Calculated properties

1. NiPdO2 [R-3m, No. 166]: r2SCAN (remark: the magnetic order is undecided) maximum local magnetic moment 1.03 μ_B, saturation magnetization 0.29 T, absolute spin polarisation at the Fermi level 74 %, energetic preference for ferromagnetism over the lowest-lying alternative ordering 1 meV per magnetic atom
2. Ba3Co3O8 [Amm2, No. 38]: r2SCAN+U maximum local magnetic moment 2.72 μ_B, saturation magnetization 0.00 T, energetic preference for ferromagnetism over the lowest-lying alternative ordering -29 meV per magnetic atom
3. BaLuFe4O7 [P1, No. 1]: r2SCAN+U (remark: the magnetic order is undecided) maximum local magnetic moment 3.72 μ_B, saturation magnetization 0.07 T, energetic preference for ferromagnetism over the lowest-lying alternative ordering -52 meV per magnetic atom
4. Rb2MgCrF6 [Cmc21]: r2SCAN+U (remark: the magnetic order is undecided) maximum local magnetic moment 3.11 μ_B, saturation magnetization 0.33 T, energetic preference for ferromagnetism over the lowest-lying alternative ordering 0.0 meV per magnetic atom
5. NaTcO(PO4) [Pna2_1, No. 33]: r2SCAN maximum local magnetic moment 1.60 μ_B, saturation magnetization 0.36 T
6. Cu2P2O7 (copper pyrophosphate) [Imm2, No. 44]: r2SCAN maximum local magnetic moment 0.69 μ_B, saturation magnetization 0.00 T, energetic preference for ferromagnetism over the lowest-lying alternative ordering -19 meV per magnetic atom
7. Ti2VH7 [Cmcm, No. 63]: r2SCAN maximum local magnetic moment 0.69 μ_B, saturation magnetization 0.14 T, absolute spin polarisation at the Fermi level 14 %, energetic preference for ferromagnetism over the lowest-lying alternative ordering 14.7 meV per magnetic atom
8. LiMn4P3 [I-4m2]: r2SCAN+rVV10 maximum local magnetic moment 3.71 μ_B, saturation magnetization 0.00 T, energetic preference for ferromagnetism over the lowest-lying alternative ordering -253 meV per magnetic atom